DFT results

* tetragonal Cr2CoB2 in No. 127, neutral B vacancy (VB), 40 atoms per supercell, pure elements as reference: r²SCAN+rVV10 formation energy E_f 1.95 eV
* LiLa3Ti4O12 in Cm, neutral La vacancy (11-fold site), 40-atom cell, from the pure elements: PBEsol formation energy E_f 4.21 eV
* MnCu3Al4 in P4/mmm, neutral Al vacancy (14-fold site), 32-atom cell, from the pure elements: r²SCAN+rVV10 (remark: doubtful: it includes the strain energy of another functional's geometry) formation energy E_f 1.67 eV
* trigonal LaYGa2Al2 in No. 164, neutral La self-interstitial (La_i), 24 atoms per supercell, pure elements as reference: OFR2 (remark: doubtful: it includes the strain energy of another functional's geometry) formation energy E_f 1.56 eV
* Ti2VSi3 in Amm2, neutral Si vacancy (site 2 of 3), 36-atom cell, from the pure elements: PBEsol formation energy E_f 2.25 eV
* tetragonal Ti2Rh9Cu in No. 123, neutral Rh vacancy (VRh) (site 1 of 4), 48 atoms per supercell, pure elements as reference: r2SCAN formation energy E_f 2.04 eV
* trigonal RbGeO6I in No. 149, neutral Rb self-interstitial (Rb_i), 27 atoms per supercell, pure elements as reference: PBEsol formation energy E_f -1.07 eV
* trigonal TiV3C2Ge2 in No. 156, neutral Ge-on-vanadium antisite defect (Ge_V) (site 2 of 3), 32 atoms per supercell, pure elements as reference: HSE06 (remark: doubtful: it includes the strain energy of another functional's geometry) formation energy E_f 5.19 eV
* triclinic Ga2PSb in No. 1, neutral Ga-on-Sb antisite defect (GaSb) (site 1 of 2), 32 atoms per supercell, pure elements as reference: r2SCAN formation energy E_f 1.36 eV
* tetragonal Rh4Ni in No. 87, neutral Ni-on-Rh antisite defect (NiRh), 30-atom simulation cell, Rh-rich chemical potentials: PET-OMat-S (machine-learned potential) formation energy E_f 0.09 eV
* kingstonite (Rh3S4), neutral Rh vacancy (VRh) (site 2 of 4), 42-atom simulation cell, S-rich chemical potentials: vdW-DF-C09 (remark: doubtful: it includes the strain energy of another functional's geometry) formation energy E_f 1.20 eV
* NiAu3 in P4/mmm, neutral Au vacancy (13-fold site), 32-atom cell, Au-rich: HSE06 (remark: doubtful: it includes the strain energy of another functional's geometry) formation energy E_f 1.30 eV
* double perovskite Ca2OsInO6, neutral O vacancy (VO) (next to 1 Os), 40 atoms per supercell, pure elements as reference: HSE06 (remark: not the ground state; doubtful: it includes the strain energy of another functional's geometry) formation energy E_f 4.53 eV
* CaScCuSe3 in P21/m, neutral Sc vacancy, 24-atom cell, from the pure elements: MACE-MPA-0 (machine-learned potential) formation energy E_f 5.18 eV
* orthorhombic Ga3AlP3Sb in No. 25, neutral Al-on-Sb antisite defect (AlSb), 32 atoms per supercell, pure elements as reference: HSE06 (remark: doubtful: it includes the strain energy of another functional's geometry) formation energy E_f 1.53 eV
* rhombohedral Zr6RuIn in No. 148, neutral In self-interstitial (In_i), 32 atoms per supercell, pure elements as reference: r2SCAN formation energy E_f 1.25 eV
* SrPt4Ga2 in P42/mnm, neutral B interstitial, 28-atom cell, from the pure elements: HSE06 (remark: doubtful: it includes the strain energy of another functional's geometry) formation energy E_f 0.74 eV
* tetragonal CrPd12Sn3 in No. 123, neutral Sn vacancy (VSn) (site 2 of 2), 32 atoms per supercell, pure elements as reference: BEEF-vdW (remark: doubtful: it includes the strain energy of another functional's geometry) formation energy E_f 2.68 eV
* tetragonal BaZnAlSi2 in No. 119, neutral Ba vacancy (VBa), 25 atoms per supercell, pure elements as reference: PBEsol formation energy E_f 2.48 eV
* rhombohedral Ga4BAs4Sb in No. 160, neutral Sb-on-As antisite defect (SbAs) (site 3 of 4), 40 atoms per supercell, pure elements as reference: HSE06 (remark: doubtful: it includes the strain energy of another functional's geometry) formation energy E_f 0.82 eV
* triclinic HfTi2VSi8 in No. 1, neutral Si vacancy (Vac_Si) (next to 2 Hf, 2 Si and 4 Ti), 36 atoms per supercell, pure elements as reference: PBEsol formation energy E_f 0.93 eV
* monoclinic In2Ga8P5Sb5 in No. 8, neutral P-on-In antisite defect (PIn) (next to 2 P and 2 Sb), 40 atoms per supercell, pure elements as reference: r2SCAN formation energy E_f 2.00 eV
* Al6BP7 in R3m, neutral Al vacancy (site 2 of 6), 42-atom cell, from the pure elements: PBEsol formation energy E_f 4.68 eV
* tetragonal HfPd2Cu in No. 123, neutral Cu vacancy (VCu), 32 atoms per supercell, pure elements as reference: MACE-MPA-0 (machine-learned potential) formation energy E_f 0.72 eV